DFT results

When the tetragonal AgInSe2 (101)/tetragonal ZnSnAs2 (101) heterojunction, lattice match 2 is calculated with r²SCAN+rVV10 (remark: this method missed its lab check), the valence offset (film less substrate) is -0.24 eV and the conduction offset (film less substrate) is -0.17 eV.

When positive charge carriers (holes) in triclinic MgBi2F12 [P-1] is calculated with HSE06+SOC (remark: The holes are so heavy that they may hop rather than move in bands, which the calculation assumes), the Seebeck coefficient at 600 K (doping 1e+18 per cm³) is 825 μV/K, the Seebeck coefficient at 600 K (doping 1e+19 per cm³) is 627 μV/K, the Seebeck coefficient at 600 K (doping 1e+20 per cm³) is 429 μV/K and the Seebeck coefficient at 600 K (doping 1e+21 per cm³) is 236 μV/K.

When monoclinic CuZr [Cm] is calculated with r2SCAN, the Curie temperature is 6.2 K, the mean field temperature is 8.1 K, the Curie Weiss temperature is 7.9 K and the magnon bandwidth is 38 meV.

We ran r²SCAN with HSE06 band edges on N on O's site in β-Mg2P2O7 [C2/m] (site 2c at 0 0 0.5, in the growth that favours it most) (remark: further charges may be stable) and found that its formation energy with Fermi level in mid gap is 0.97 eV.

We ran r²SCAN+SOC on orthorhombic PtNi2 [Cmcm] and found that its orbital moments (spins along b, Pt) is 0.110 μB and its orbital moments (spins along c, Pt) is 0.118 μB.

We ran r2SCAN on monoclinic Ir2Mg3La4 [P2/m] and found that its field gradient Vzz (Ir) is 26.2 ×10²¹ V/m², its field gradient's asymmetry (Ir) is 0.82, its quadrupole coupling size (Ir) is 518 MHz and its highest NQR line (Ir) is 287 MHz.

When a scandium-on-tungsten antisite (ScW) in orthorhombic W3Sc2O12 (site 8d at 0.14 0.4 0.38) is calculated with r²SCAN with HSE06 band edges (remark: further charges may be stable), the transition level above valence band (+3/+2) is 0.36 eV and the transition level below conduction band (+3/+2) is 5.39 eV.

When tetragonal AuCuSrSi2 [I-4m2] is calculated with r2SCAN, the field gradient Vzz (Si) is -1.05 ×10²¹ V/m².

When Sn3VBr8 [R-3m] is calculated with r²SCAN+SOC, the orbital moments (spins along [0.35 0.69 1], V) is -0.009 μB and the orbital moments (spins along [0.50 1 −0.10], V) is -0.009 μB.

We ran r²SCAN+SOC on orthorhombic Rh3Ni2Fe3 [Immm] and found that its magnetic anisotropy constant is 1.12 MJ/m³, its magnetic anisotropy energy is 0.14 meV per magnetic atom, its magnetic anisotropy field is 1.7 T, its magnetic hardness parameter is 0.71 and its bound on the energy product is 549 kJ/m³.

We ran r2SCAN on monoclinic Pa2Li3KS6 [C2/m] and found that its sizes of spin moments (with spin-orbit coupling, Pa) is 0.79 μB and its net spin moment (with spin-orbit coupling) is 1.84 μB per formula unit.

When an AlPSb (Sb content 56.25%)/InGaP (In content 87.5%) heterostructure, pseudomorphic on InP(001) is calculated with HSE06+SOC (remark: the electron barrier from the first layer into the second and hole barrier from the first layer into the second missed their lab checks), the electron barrier from the first layer into the second is -0.455 eV.

When orthorhombic AgYSe2 [P212121] is calculated with HSE06+SOC, the undoped carriers of each sign (900 K) is 2.5e+14 per cm³.

We ran r²SCAN with HSE06 band edges on Al on Ge's site in Sr3GeO5 [P4/ncc] (in the growth that favours it most) (remark: further charges may be stable) and found that its formation energy with Fermi level in mid gap is -0.76 eV.

We ran r2SCAN on monoclinic RuFeO4 [P21/c] and found that its Curie Weiss temperature is -835 K.

We ran r2SCAN on the 193Ir Mössbauer resonance in tetragonal Sn2PdIrSc2Li2 [P-4m2] and found that its quadrupole splitting (Ir) is 0.32 mm/s, its field gradient Vzz (Ir) is 2.06 ×10²¹ V/m² and its field gradient's asymmetry (Ir) is 0.00.

When the 193Ir Mössbauer spectrum of La2Mn3IrSi4 [P-4m2] is calculated with r2SCAN, the quadrupole splitting (Ir) is -0.61 mm/s, the field gradient Vzz (Ir) is -3.97 ×10²¹ V/m² and the field gradient's asymmetry (Ir) is 0.00.

When orthorhombic ZnIrTi2 [Cmcm] is calculated with r2SCAN, the field gradient Vzz (Ir) is -6.74 ×10²¹ V/m² and the field gradient's asymmetry (Ir) is 0.33.

We ran HSE06 on a random solid solution of MgGe0.25Si0.75As2 [I-42d] and found that its theoretical gap bowing is 0.01 eV.

When LaYCu2O2S2 [P4mm] is calculated with r²SCAN+SOC, the undoped conductivity over relaxation time (900 K) is 5.2e-05 ×10¹⁸ per Ω m s.

We ran HSE06 on orthorhombic Pu2LiN3 [Immm] and found that its theoretical band gap is 1.10 eV.

We ran r2SCAN on trigonal In2NbTi3 [P-3m1] and found that its shear modulus is 50.9 GPa, its Young's modulus is 134 GPa, its Poisson ratio is 0.31 and its universal anisotropy index is 1.0.

We ran r²SCAN+rVV10 on tetragonal SnCaAs [P4/nmm] and found that its daylight through a 10 nm film is 38 %.

When cubic CrAgCs2Cl6 [Fm-3m] is calculated with r²SCAN+U+rVV10, the Curie Weiss temperature is -32 K.